Calculated properties

- AgBr(111) [Fm-3m] on top of Sr2PdO3(001) [Immm]: r2SCAN+rVV10 interface separation energy 0.797 J/m2, closest atomic contact across the interface 2.21 angstrom, interface dipole potential 2.00 eV
- Mg3AlTe3Br3 in R3, No. 146: r2SCAN+rVV10 computed bandgap 2.62 eV
- Sc6Tl2O in Fm-3m: r2SCAN G 45 GPa, Young modulus 114 GPa
- B2 TiRe: r2SCAN computed bandgap 0.00 eV
- BiIn4Sb3O16 in P-1, No. 2, carriers: electrons: HSE06 with spin-orbit coupling where it matters, over all directions average electron effective mass 0.26 m_e
- GaAsSb (Sb content 62.5%)/InAlAs (In content 25%) heterojunction on a (001) In0.585Ga0.415As substrate: HSE06+SOC conduction band offset ΔEc (positive if lower in the first layer) 0.276 eV, valence band offset ΔEv (positive if lower in the second layer) 0.809 eV, computed Eg(first layer) 0.634 eV, computed Eg(second layer) 1.72 eV
- TeO3 in P4_2/mnm, No. 136: HSE06 with spin-orbit coupling where it matters, at 300 K electron density-of-states effective mass (HSE06) 0.36 m_e
- NaCl(100) [Fm-3m]/K2HgO2(001) [I4/mmm] junction, lattice match 2: r2SCAN+rVV10 with HSE06 band edges valence band offset ΔEv (positive if lower in the substrate) -2.62 eV, conduction band offset ΔEc (positive if lower in the substrate) 0.779 eV
- Mo(100) [Im-3m] on top of LiCl(100) [Fm-3m]: r2SCAN+rVV10 closest atomic contact across the interface 2.64 angstrom, interface dipole potential 1.19 eV
- In0.875Ga0.125As0.4375P0.5625/InGaP (In content 93.75%) heterojunction on a (001) InP substrate: HSE06+SOC conduction band offset ΔEc (positive if lower in the first layer) 0.194 eV, valence band offset ΔEv (positive if lower in the second layer) 0.232 eV, computed Eg(first layer) 0.939 eV, computed Eg(second layer) 1.36 eV
- film of Au(001) on Sr-terminated SrHfO3(010): r2SCAN+rVV10 interfacial separation 2.61 angstrom
- W(110) [Pm-3n] on top of Sr2Ta2O7(010) [Cmcm]: r2SCAN+rVV10 closest atomic contact across the interface 2.01 angstrom, interface dipole potential 1.49 eV
- SnO2(101) [P4_2/mnm] on top of TiO2(101) [P4_2/mnm], lattice match 3: r2SCAN+rVV10 interface separation energy 3.31 J/m2, closest atomic contact across the interface 1.97 angstrom, interface dipole potential 0.727 eV
- Fm-3m BaTe(100) on P-3m1 SrZn2P2(0001): r2SCAN+rVV10 with HSE06 band edges valence band offset ΔEv (positive if lower in the substrate) -0.522 eV, conduction band offset ΔEc (positive if lower in the substrate) 0.0761 eV
- V3N2 in R-3c, No. 167: r2SCAN+rVV10 net magnetic moment μ 0.00 μB/atom
- La2O3(01-11) [P-3m1] with a Sc5Si3(0001) [P6_3/mcm] overlayer, lattice match 2: r2SCAN+rVV10 with HSE06 band edges (remark: this method failed a lab check: a barrier's change between two metals on one substrate) n-type Schottky barrier 1.48 eV, p-type Schottky barrier 3.79 eV